Calculated properties

- thermal ALD of Ni on Ni(111) from NiCp2, then H2O2, doses: 10 Pa for 2 s then 100 Pa for 10 s, with 5 s purges: a mean-field microkinetic model on rev-vdW-DF2 (worse than guessing on published processes) (remark: this model missed its lab check; may miss an oxide, with no Hubbard U; the model has no sink for the precursor's carbon, so any that stays limits growth; the precursor may go on decomposing, so the real window may end far lower; the film may be impure) ALD window lower temperature limit, 50–400 °C scan 275 °C
- thermal ALD of Rh on the Rh(100) surface from cyclopentadienylrhodium dicarbonyl and O$_{3}$, doses: 10 Pa for 2 s then 100 Pa for 10 s, with 5 s purges: a mean-field microkinetic model on r²SCAN+rVV10//rev-vdW-DF2 (worse than guessing on published processes) (remark: this model missed its lab check; the precursor already loosens a ligand as it lands; the model has no sink for the precursor's carbon, so any that stays limits growth; saturation is unsure, as dense layers rebuild the surface; near this end, the cycles swing, perhaps falsely, and their mean is taken) ALD window lower temperature limit, 50–400 °C scan 175 °C